{"formula": "biaxially strained H-covered Si(001)-(2×1), ε = +3.0%", "case": "reaction Si3H8(g) + H* → SiH3* + Si2H6(g) (exchange with a surface group; the molecule's Si atom gives one of its own H atoms to the leaving group, and takes the surface's) at a surface Si atom, 2.51 nm² supercell", "xc": "rev-vdW-DF2//r²SCAN+rVV10", "remark": "not checked against measurements", "energy of adsorption before reaction, with negative values for bound states [eV]": -0.48, "E(separated products) − E(separated reactants) [eV]": -0.26, "reaction energy excluding product desorption (separated reactants to adsorbed products) [eV]": -0.52, "desorption energy E_des (gaseous product) [eV]": 0.25}
{"formula": "chlorine-passivated silicon (001) 2×1 surface with one buried P atom just under the reaction site", "case": "reaction SiH4(g) + Cl* → H* + SiH3Cl(g) (exchange with a surface group; the two bonds swap partners) at a surface Si atom, 2.36 nm² supercell", "xc": "r²SCAN+rVV10", "remark": "not checked against measurements", "energy of adsorption before reaction, with negative values for bound states [eV]": -0.13, "E(separated products) − E(separated reactants) [eV]": 0.00, "reaction energy excluding product desorption (separated reactants to adsorbed products) [eV]": 0.20}
{"formula": "HfO2(001) (monoclinic phase, bare surface)", "case": "etch step Br2(g) → Br (on 1 Hf and 1 O) + Br (on 2 Hf) (Br2 breaking its Br-Br bond), 1.06 nm² supercell", "xc": "RPBE//r²SCAN+rVV10", "remark": "not checked against measurements; the surface is metastable, as it has a lower form", "energy of adsorption before the reaction step (negative if bound) [eV]": -0.34, "reaction energy relative to the separated reactants [eV]": -0.16}
{"formula": "hydroxylated α-cristobalite SiO2(101) (single silanols, 4.9 OH/nm²)", "case": "reaction O-H* + NbCl5 → O-NbCl4* + HCl (first ligand exchange), cell area 1.63 nm²", "xc": "rev-vdW-DF2//r²SCAN+rVV10", "remark": "not checked against measurements", "energy change on reactant adsorption (adsorbed minus separated) [eV]": -0.93, "net energy change from isolated reactants to isolated products [eV]": -0.43, "net energy change from isolated reactants to isolated products at the most favorable site examined [eV]": -0.44, "energy change on going from infinitely separated reactants to surface-bound products, before any desorb [eV]": -0.85, "desorption energy of the gaseous byproduct [eV]": 0.42}
{"formula": "Ge(100)-(2×1), with one F on each dimer atom", "case": "etch step (*Ge)2(*GeF)GeF + HF(g) → (*Ge)2GeF2 + *GeHF (HF breaking the Ge-Ge dimer bond), 1.28 nm² cell", "xc": "r²SCAN+rVV10", "remark": "not checked against measurements", "energy change on adsorption of the intact reactant (negative if bound) [eV]": -0.50, "product energy relative to the separated reactants [eV]": -0.94}
{"formula": "pristine wurtzite ZnO(10-10)", "case": "reaction Hf(NEtMe)4 → Hf(NEtMe)3* + NEtMe* (dissociative adsorption), 1.34 nm² supercell", "xc": "HSE06-D3(BJ)//r²SCAN+rVV10", "remark": "not checked against measurements", "energy of adsorption before reaction, with negative values for bound states [eV]": -3.97, "reaction energy at the most stable site found, from separated reactants to product [eV]": -4.34}
{"formula": "hydroxylated α-Al2O3(0001) with 15.3 bridging OH/nm²", "case": "reaction O-H* + Mo(NtBu)2(NMe2)2 → O-Mo(NtBu)2(NMe2)* + HNMe2 (first ligand exchange), 1.37 nm² supercell", "xc": "ωB97M-V//r²SCAN+rVV10", "remark": "not checked against measurements", "energy of adsorption before reaction, with negative values for bound states [eV]": -1.11}
{"formula": "bare TiO2 anatase (101)", "case": "etch step HCl(g) → Cl (on 1 Ti) + H (on 1 O) (HCl splitting its H-Cl bond, starting over Ti and O), 1.16 nm² supercell", "xc": "HSE06-D3(BJ)//r²SCAN+rVV10", "remark": "not checked against measurements", "energy of adsorption before the reaction step (negative if bound) [eV]": -0.57, "reaction energy relative to the separated reactants [eV]": -1.08}
{"formula": "a-Si3N4 surface model with 4.3 NH2 sites and 4.3 NH sites per nm²", "case": "etch step (*N)2(*NH)Si(NH2) + HF(g) → (*N)2(*NH)SiF + NH3(g) (HF replacing NH2, with a neighbouring group of the surface as the proton's relay), Si site, reactant r(Si-N) = 1.71, 1.71, 1.81, 1.85 Å, rupture of the 1.71 Å bond, A_cell = 1.16 nm²", "xc": "rev-vdW-DF2//r²SCAN+rVV10", "remark": "not checked against measurements; one patch of a glass that a learned potential made; one site of one small amorphous model; the surface is metastable, as it has a lower form", "energy change on adsorption of the intact reactant (negative if bound) [eV]": -0.57}
{"formula": "Si(001)-(2×1) with all other surface sites capped by H", "case": "reaction PH3(g) → PH2* + H* (dissociative adsorption) at the two atoms of one dimer (bare Ge and bare Ge), 2.36 nm² supercell", "xc": "RPBE//r²SCAN+rVV10", "remark": "not checked against measurements", "energy of adsorption before reaction, with negative values for bound states [eV]": -0.43, "reaction energy from separated reactants to product [eV]": -1.15}
{"formula": "Mo(110) clean surface", "case": "reaction N2H4 → NH2* + NH2* (dissociative adsorption), 1.12 nm² supercell", "xc": "RPBE//r²SCAN+rVV10", "remark": "not checked against measurements", "energy of adsorption before reaction, with negative values for bound states [eV]": -0.92, "reaction energy from separated reactants to product [eV]": -3.44, "reaction energy at the most stable site found, from separated reactants to product [eV]": -3.45}
{"formula": "α-AlF3(01-12) with one extra AlF3 formula unit", "case": "ligand transfer F* + AlCl2(CH3) → Cl* + AlFCl(CH3), which hands Cl to the added Al atom (originally bonded to 5 F), 1.92 nm² supercell", "xc": "rev-vdW-DF2//r²SCAN+rVV10", "remark": "not checked against measurements", "energy of adsorption before the reaction step (negative if bound) [eV]": -2.32, "energy of reaction between the separated reactants and the separated products [eV]": 0.24, "E(adsorbed products) − E(separated reactants) [eV]": -1.24, "desorption energy of the product molecule [eV]": 1.48, "energy of the separated products relative to the separated reactants, in the most stable surface configuration found [eV]": 0.06}
{"formula": "clean (010) facet of α-MoO3", "case": "ligand transfer O* + BBr3 → O-BBr2* + Br*, which hands Br to a top Mo atom (originally bonded to 6 O), 1.29 nm² supercell", "xc": "HSE06-D3(BJ)//r²SCAN+rVV10", "remark": "not checked against measurements; its electronic state is in doubt; the slab may be too thin", "energy of adsorption before the reaction step (negative if bound) [eV]": -0.36}
{"formula": "(01-12) InF3", "case": "ligand transfer F* + HCl → Cl* + HF, which hands Cl to a top In atom (originally bonded to 6 F), 1.17 nm² supercell", "xc": "RPBE//r²SCAN+rVV10", "remark": "not checked against measurements", "energy of adsorption before the reaction step (negative if bound) [eV]": 0.12, "energy of reaction between the separated reactants and the separated products [eV]": -0.21, "E(adsorbed products) − E(separated reactants) [eV]": -0.59, "desorption energy of the product molecule [eV]": 0.38}
{"formula": "H-passivated In0.5Ga0.5P(001) with a 2×2 reconstruction", "case": "reaction PH3(g) + H* → PH2* + H2(g) (exchange with a surface group; the molecule's H atom bonds to the surface group's H atom, and the rest of the molecule stays on the surface) at a surface P atom, one H per dimer, 1.28 nm² cell", "xc": "RPBE//r²SCAN+rVV10", "remark": "not checked against measurements; one random arrangement of the alloy", "energy of adsorption before reaction, with negative values for bound states [eV]": 0.11, "E(separated products) − E(separated reactants) [eV]": 0.72, "reaction energy excluding product desorption (separated reactants to adsorbed products) [eV]": 0.70, "desorption energy E_des (gaseous product) [eV]": 0.01}
{"formula": "pristine (110) facet of InP", "case": "reaction PH2C(CH3)3(g) → PHC(CH3)3* + H* (dissociative adsorption; PHC(CH3)3 goes to the In atom and H to the P atom) at two top atoms that surface each other across a trough (bare In and bare P), cell area 1.47 nm²", "xc": "rev-vdW-DF2//r²SCAN+rVV10", "remark": "not checked against measurements", "energy change on reactant adsorption (adsorbed minus separated) [eV]": -1.04, "reaction energy ΔE (separated reactants → product) [eV]": -0.55}